compound; space group; case; theory; remark; net magnetization [μB per atom]; expt.
PdNi; R-3m, No. 166; under biaxial strain of -0.75% in the (0001) plane; DFT (PBE); -; 0.54; -
RbCuAlN2; P-4m2; +1% biaxial strain in the (001) plane; DFT (PBEsol); -; 0.10; -
Bi2Fe2Co2O9; P21/c, No. 14; -; PBE+U; -; 0.00; -
Sr2ZrRuO6; C2/m, No. 12; uniaxial [001] strain of -1.6%; DFT (PBE); -; 0.20; -
γ′-Ni3Al; Pm-3m, No. 221; -; DFT-LDA; doubtful: the smearing may have much effect on the result; 0.00; saturation moment per atom 0.0575 μB (L12)
W2CoAg; Pmmm, No. 47; -; DFT (PBE); doubtful; 0.17; -
MnS2; Pa-3; -; DFT (PBEsol); -; 0.33; -
Fe2PbGeI2; -; atomically thin sheet, fixed Al2PbGeI2 cell; DFT (PBE); -; 0.84; -
CuIn2O4; Fd-3m; -; r2SCAN meta-GGA; -; 0.14; -
CdCoAs2O7; C2/c, No. 15; -; PBE+U; -; 0.00; -
fcc Fe; -; -; DFT (PBEsol); not the ground state; 0.95; Fe (fcc, Fm-3m): saturation moment per atom 2.5 μB (film, metastable fcc, epitaxial, high-spin, lattice constant 3.65 A)
CoFe; R-3m, No. 166; -; DFT (PBE); -; 2.04; CoFe (CuZn type, Pm-3m): saturation moment per atom 2.35 μB (0 K, ordered state)
Mn2OSe; P-4m2, No. 115; -; DFT (PBEsol); -; 0.00; -
wolframite-type NiWO4; -; uniaxial [100] strain of +2.4%; BLYP; -; 0.33; -
Fe3Co; P4/mmm, No. 123; -; DFT (PBE); -; 2.35; Fe3Co (phase not stated): saturation moment per atom 2.5 μB (approximate peak value of Fe-Co alloys near this composition)
Fe3CoPd3Ni5; Pmm2, No. 25; -; DFT (PBE); -; 1.26; -